crystal  system  theory  remark  reaction energy from total electronic energies [eV]  ΔG_rxn (200 °C, each gas at 1 bar) [eV]  ΔG_rxn (300 °C, each gas at 1 bar) [eV]  ΔG_rxn (400 °C, each gas at 1 bar) [eV]
the reaction Rh(CH2CHCHCH2)Cp(g) + 18 HCOOH(g) → Rh(s) + 27 CO(g) + 29/2 H2(g) + 9 H2O(g)  -  RPBE//rev-vdW-DF2  this method missed its lab check, putting depositions too far uphill  23.17  -2.57  -7.01  -11.47
reaction MoO2(acac)2(g) + 1/4 O2(g) → Mo(s) + 7/2 CH3CHO(g) + 3 CO(g)  acac: acetylacetonate  rev-vdW-DF2  this method missed its lab check, putting depositions too far uphill  5.69  1.04  0.16  -0.70
reaction Ru(C6H6)(chd)(g) + 3 CH3OH(g) → Ru(s) + 2 cyclo[CH2CH2CH2CH2CHCH](g) + 3 HCHO(g)  chd: 1,3-cyclohexadiene  rev-vdW-DF2  this method missed its lab check, putting depositions too far uphill  0.18  -0.65  -0.79  -0.92
the reaction 7/4 TiI4(g) + 1/2 Si2Cl6(g) + 7/2 H2(g) → TiSi(s) + 3/4 TiCl4(g) + 7 HI(g)  -  optB88-vdW//rev-vdW-DF2  this method missed its lab check, putting depositions too far uphill  5.37  3.75  3.46  3.18
reaction IrF6(g) + 3 H2O(g) → Ir(s) + 3/2 O2(g) + 6 HF(g)  -  RPBE//rev-vdW-DF2  this method missed its lab check, putting depositions too far uphill  1.12  -1.40  -1.88  -2.36
reaction 5/2 TiSi(s) + SiHCl3(g) → 7/4 TiSi2(s) + 3/4 TiCl4(g) + 1/2 H2(g)  -  RPBE//rev-vdW-DF2  this method missed its lab check, putting depositions too far uphill  -0.38  -0.57  -0.61  -0.64
the reaction MoH2Cp2(g) + 2 SiH3CH3(g) → MoSi2(s) + 6 C2H2(g) + 6 H2(g)  -  optB88-vdW//rev-vdW-DF2  this method missed its lab check, putting depositions too far uphill  12.94  5.91  4.66  3.38
the reaction 13/15 Al3Ta(s) + TaBr5(g) → 14/15 Ta2Al(s) + 5/3 AlBr3(g)  -  RPBE//rev-vdW-DF2  this method missed its lab check, putting depositions too far uphill  -0.77  -1.41  -1.54  -1.66
reaction 3 Al(N(CH3)2)3(g) + Sc(N(CH3)2)3(g) → Al3Sc(s) + 12 CH3NCH2(g) + 6 H2(g)  -  rev-vdW-DF2  this method missed its lab check, putting depositions too far uphill  15.67  3.79  1.74  -0.32
the reaction 4/3 NiAl(s) + Al(CH3)2Cl(g) → 2/3 Ni2Al3(s) + 1/3 AlCl3(s) + 1/2 C(s) + 3/2 CH4(g)  -  optB88-vdW//rev-vdW-DF2  this method missed its lab check, putting depositions too far uphill  -1.41  -1.22  -1.18  -1.15
the reaction 2 Al(CH3CH(CH2)CH3)3(g) + Cu(acac)2(g) → CuAl2(s) + 2 Hacac(g) + 6 CH3C(CH2)CH3(g) + 2 H2(g)  Hacac: acetylacetone (enol), acac: acetylacetonate  optB88-vdW//rev-vdW-DF2  this method missed its lab check, putting depositions too far uphill  2.88  -2.93  -3.98  -5.03